hcp Ru, +1.5% uniaxial strain parallel to [11-20] by r²SCAN => mean transverse strain -0.342 %